We ran DFT-PBEsol on Hf substituting for Ir in Mo3Ir (space group Pm-3n) (1 in 8) and found that its density of states within about 0.4 eV of the Fermi energy is 1.004 states/eV per atom. When bromine replacing tellurium (Br_Te) in Co2AuTe4 (space group I4_1/amd, no. 141) (1-in-16 replacement) is calculated with DFT-HSE06, the density of states within about 0.4 eV of the Fermi energy is 0.216 states/eV per atom. When Ti<sub>2</sub>Ta<sub>2</sub>C<sub>3</sub> (space group P-1, No. 2) is calculated with DFT-HSE06, the density of states within about 0.4 eV of the Fermi energy is 0.256 states/eV per atom. We ran mBEEF on Zn<sub>3</sub>Al<sub>2</sub>Sn<sub>3</sub>N<sub>8</sub> (space group Pm, No. 6) and found that its density of states within about 0.4 eV of the Fermi energy is 0.106 states/eV per atom. When Mg<sub>8</sub>LaZn<sub>4</sub> (space group I4/mmm, No. 139) is calculated with DFT (LDA) (remark: doubtful), the density of states within about 0.4 eV of the Fermi energy is 0.326 states/eV per atom. We ran DFT-PBEsol on CaMg<sub>2</sub>Rh (space group Pnma, No. 62) and found that its density of states within about 0.4 eV of the Fermi energy is 0.504 states/eV per atom, its Hill shear modulus is 24.95 GPa, its E<sub>VRH</sub> is 65.33 GPa, its Poisson's ratio ν<sub>H</sub> in the Hill approximation is 0.309, its longitudinal sound velocity v<sub>l</sub> (polycrystalline) is 4.930 km/s and its transverse sound velocity v<sub>t</sub> of the polycrystalline aggregate is 2.590 km/s. We ran HISS on a neutral Se-on-Sn antisite (site 2 of 2) in TaTi2Sn2Se10 (space group P3m1) (45-atom cell) and found that its density of states within about 0.4 eV of the Fermi energy is 0.208 states/eV per atom. We ran DFT-PBEsol on copper germanium telluride (space group Cc, No. 9) and found that its density of states within about 0.4 eV of the Fermi energy is 0.258 states/eV per atom.